Computed values

Formula & Space group & Case & Method & Remark & Result \\
\hline
NiEuSi2 & Cmcm & (001) face, t_film = 6.0 Å & hybrid DFT (HSE06) & not the ground state & calculated electronic band gap 0.00 eV \\
Sc2TeSe & P63/mmc & (11-20) surface, 9.7 Å film & SCAN+rVV10 & - & DOS near EF (about ±0.4 eV) 0.659 states/eV per atom \\
Ga2Ni2LaMg & P-3m1 & (11-20) face, t_film = 4.2 Å & DFT (PBEsol) & - & surface energy 1.24 J/m² \\
In4ZnCa5 & P4/mmm & (110) face, t_film = 5.3 Å & r2SCAN+SOC & doubtful: the cells may differ in a second way, such as a distortion that only some of them made, so their differences needn't come from the stated change & DOS near EF (about ±0.2 eV) 0.589 states/eV per atom \\
Th3P4-type Pa3As4 & - & neutral As vacancy, in the arsenic-rich limit, using a cell of 28 atoms & DFT (PBEsol) & - & defect formation energy 3.26 eV \\
CuRh2W & I4/mmm & (100) face, t_film = 3.9 Å & hybrid DFT (HSE06) & doubtful: it includes the strain energy of another functional's geometry & surface energy 2.55 J/m² \\
CoRu2Mo & P-6m2 & (11-20) face, t_film = 4.0 Å & r2SCAN+rVV10 & - & surface energy 2.96 J/m² \\
Fe2MnSi & Fm-3m & substitutional Ti on the Fe site, sublattice concentration 1/16 & DFT (PBEsol) & - & unit-cell parameter a 5.554 Å; average of the 8 shortest interatomic distances from the doping site 2.477 Å; ΔV/V (per-atom volumes) 1.883 % \\
Nb2MgS4 & Pnnm & (001) face, t_film = 8.4 Å & HISS & - & calculated minimum direct energy gap 0.707 eV \\
MgS2C2O6F6 & R-3 & - & LAK & - & CBM effective mass 0.86 mₑ \\
NiFe2Mn & P3m1 & (11-20) face, t_film = 3.7 Å & HSE12s & doubtful: it includes the strain energy of another functional's geometry & surface energy 1.06 J/m² \\
BiCa2As & P4/mmm & (110) face, t_film = 12.5 Å & HLE17 & - & DOS near EF (about ±0.2 eV) 0.562 states/eV per atom \\
TiCdNa2O4 & I-4 & (100) face, t_film = 12.7 Å & DFT (PBEsol) & - & calculated electronic band gap 2.36 eV \\
orthorhombic ruthenium diboride & - & substitutional Ga on the B site, 6.25% Ga doping & DFT (r2SCAN) & doubtful & average of the 3 shortest interatomic distances from the doping site 2.120 Å \\
ScGeBiTe4 & R3m & - & rev-vdW-DF2 & - & volume per atom 30.5 Å3/atom \\
Sb2SeS3 & Cm & - & rVV10 & - & CBM effective mass 0.31 mₑ \\